Computed values

Formula  Space group  System  measured  Method  Result
BaTiO3  P63/mmc  (10-11) surface, ending in BaO2 (out of BaO3) over Ba, from the bulk band edges  BaTiO3 (phase not stated): electron affinity = 3.82 eV (conduction band minimum relative to vacuum)  DFT (r2SCAN)  electron affinity 2.22 eV
Au3SbS3  R3c  Sb vacancy  -  r²SCAN with HSE06 band edges  transition level above valence band (-1/-2) 1.32 eV; transition level below conduction band (-1/-2) 0.69 eV; transition level above valence band (-2/-3) 1.36 eV; transition level below conduction band (-2/-3) 0.64 eV
polar orthorhombic hafnium oxide  Pca21  pair made of Ti at the Hf position and Sc at the Hf position  -  DFT (r2SCAN)  transition level above valence band (0/-1) 0.07 eV; transition level above valence band (-1/-2) 3.51 eV; transition level above valence band (-2/-3) 4.57 eV
Ni3PtSi4(0 0 1)  Pm  top layer half a plane of Si, then Ni, Ni, Si and Si and, on the other side, top layer half a plane of Si, then Si and Pt  -  DFT (r2SCAN)  mean surface energy 1.74 J/m²; mean tensile surface stress averaged over directions 1.4 N/m
Co3AsO8(2 0 -1)  C2/m  top layer half a plane of Co, then 4 O  -  r²SCAN+U  empty surface states below conduction bottom 0.97 eV; tensile surface stress averaged over directions 0.0 N/m
Cd2SeS  P-4m2  Nd on Cd's site, in the growth that favours it most  -  r²SCAN+rVV10 with HSE06 band edges  formation energy with Fermi level at valence band top (charge +1) -0.19 eV; formation energy with Fermi level at valence band top (charge 0) 1.55 eV
Nb4FeP(0 0 1)  P4/mcc  top layer half a plane of FeP, then 4 Nb  -  DFT (r2SCAN)  moment within spheres of topmost atoms (Fe) 2.78 μB
TlPO4  Cmcm  neutral O vacancy, site 8f at 0 0.26 0.07, O-rich  -  DFT (r2SCAN)  formation energy 3.20 eV
MoO(SO4)  P-1  (0 1 -1) slab, top layer S, then O, from the bulk band edges  -  r²SCAN+U  electron affinity 4.42 eV
Ge7Si9(1 -2 0)  P1  top layer Ge4Si4, then Ge3Si5, from the bulk band edges  -  DFT (r2SCAN)  electron affinity 4.16 eV
high-temperature clinoenstatite (MgSiO3)  C2/c  Mg vacancy, site 4e at 0 0.74 0.25  -  hybrid DFT (HSE06)  transition level above valence band (+3/+2) 0.47 eV; transition level below conduction band (+3/+2) 6.11 eV; transition level above valence band (+2/+1) 0.95 eV; transition level below conduction band (+2/+1) 5.63 eV; transition level above valence band (+1/-1) 1.28 eV; transition level below conduction band (+1/-1) 5.31 eV
CuPdOSe  P4/nmm  (211) surface, ending in 2 Se over PdO and, on the other side, ending in PdO over 2 Cu  -  DFT (r2SCAN)  mean tensile surface stress averaged over directions 2.0 N/m